Computed values

| Crystal | Space group | Case | Method | Remark | Result |
|---|---|---|---|---|---|
| Fe7Pb | I4/mmm | - | MACE-MPA-0 (machine-learned potential) | - | elastic stiffness coefficient c44 89.22 GPa; Poisson's ratio from the Hill-averaged bulk and shear moduli 0.331; polycrystalline longitudinal sound velocity 4.952 km/s; shear sound speed (polycrystalline) 2.489 km/s; θ_D^el 351.1 K |
| BaSrTiRuO6 | F-43m | +4.5% uniaxial strain along [111], other dimensions held | MS-PBEl | - | net spin moment 0.20 μ_B/atom |
| RuNi3Cu4 | P-4m2 | - | GGA-PBEsol | - | elastic stiffness coefficient c44 115.5 GPa; Poisson's ratio from the Hill-averaged bulk and shear moduli 0.335; polycrystalline longitudinal sound velocity 5.444 km/s; shear sound speed (polycrystalline) 2.715 km/s; θ_D^el 404.2 K |
| ScZrNO2 | Imma | - | GGA-PBEsol | - | median photon energy of the optical transitions 4.120 eV |
| ErCoC | P4_2/mmc | +1.6% strain applied along the [100] axis | GGA-PBEsol | - | volume per atom 14.4 Å³/atom |
| HfPd4Zn | F-43m | - | PET-OMat-S (machine-learned potential) | - | lowest optical phonon frequency at Γ (imaginary shown as negative) -86.95 cm^-1 |
| Sn3PbTe4 | Pm-3m | under 6 GPa pressure | PET-OMat-S (machine-learned potential) | - | volume per atom 29.8 Å³/atom |
| AgGa2S3Cl | Cm | - | DFT-LDA | doubtful: it includes the strain energy of another functional's geometry | ΔE_f -0.73 eV per atom |